DFT results

## H⁺ elimination from AsH(NH2)⁺ in vacuum to yield As(NH2)
ωB97M-V//ωB97X-D3(BJ) results
remark: not checked against measurements; a ground state's spin is unsure
dissociation energy at 0 K: 8.99 eV

## P(O)H2⁻(g) → P(O)H⁻(g) + H(g)
ωB97M-V//ωB97X-D3(BJ) results
remark: not checked against measurements
dissociation energy at 0 K: 2.87 eV

## gas-phase dissociation SiPh(OMe)⁺ → SiPh + OCH3⁺ (rearranged)
ωB97M-V//ωB97X-D3(BJ) results
remark: not checked against measurements
dissociation energy at 0 K: 4.14 eV

## gas-phase dissociation PhCN⁺ → C7H4N (SMILES N#Cc1[c]cccc1) + H⁺, parent molecule: benzonitrile
ωB97M-V//ωB97X-D3(BJ) results
remark: not checked against measurements
dissociation energy at 0 K: 8.78 eV

## the gas-phase dissociation Ru(allyl)Cl(CO)3⁺ → Ru(allyl)Cl(CO)2 + CO⁺
ωB97M-V//ωB97X-D3(BJ) results
remark: not checked against measurements
dissociation energy at 0 K: 7.25 eV

## gas-phase dissociation IrCp(CO)(OH2)⁺ → IrCp(CO) + H2O⁺
ωB97M-V//ωB97X-D3(BJ) results
remark: not checked against measurements; a ground state's spin is unsure
dissociation energy at 0 K: 7.16 eV

## InF2(OH)⁻(g) → InF(OH)⁻(g) + F(g)
ωB97M-V//ωB97X-D3(BJ) results
remark: not checked against measurements
dissociation energy at 0 K: 3.71 eV

## gas-phase dissociation AlH(OEt)⁻ → AlH + OEt⁻
ωB97M-V//ωB97X-D3(BJ) results
remark: not checked against measurements
dissociation energy at 0 K: 2.90 eV

## gas-phase dissociation TaCl5(NHMe2)⁻ → TaCl5⁻ + HNMe2
ωB97M-V//ωB97X-D3(BJ) results
remark: not checked against measurements
dissociation energy at 0 K: 1.07 eV

## Cl⁺ elimination from WCl2(OH)⁺ in vacuum to yield WCl(OH)
ωB97M-V//ωB97X-D3(BJ) results
remark: not checked against measurements; a ground state's spin is unsure
dissociation energy at 0 K: 9.41 eV

## gas-phase dissociation GeMe3(OCH2CF3)⁻ → GeMe3⁻ + OCH2CF3
ωB97M-V//ωB97X-D3(BJ) results
remark: not checked against measurements; the ion is at best metastable; a dipole-bound anion wouldn't show in this basis
dissociation energy at 0 K: 2.22 eV

## gas-phase dissociation YMe2(OH)⁻ → YMe(OH) + CH3⁻
ωB97M-V//ωB97X-D3(BJ) results
remark: not checked against measurements
dissociation energy at 0 K: 3.32 eV